{"compound": "Fe3GaIn2Nb3Ni3", "space_group": "Imm2", "method": "r²SCAN", "mean distance from In to its 8 nearest neighbours [Å]": 2.683}
{"compound": "InMg3Ni2Rh2", "space_group": "Fmmm", "method": "r²SCAN", "mean distance from In to its 8 nearest neighbours [Å]": 2.668}
{"compound": "In5La2Rh4Zn", "space_group": "Cmmm", "method": "r²SCAN", "mean distance from In to its 8 nearest neighbours [Å]": 2.833}